{"formula": "gaseous CFBrI2", "case": "name: bromofluorodiiodomethane", "xc": "G0W0@ωB97X-D3(BJ)//ωB97X-D3(BJ)", "remark": "not checked against measurements", "BE of occupied level 11 (levels counted from the highest, degeneracies grouped) [eV]": 20.6, "BE of occupied level 12 (levels counted from the highest, degeneracies grouped) [eV]": 22.1, "BE of occupied level 13 (levels counted from the highest, degeneracies grouped) [eV]": 23.4, "BE of occupied level 14 (levels counted from the highest, degeneracies grouped) [eV]": 26.1, "BE of occupied level 15 (levels counted from the highest, degeneracies grouped) [eV]": 38.9}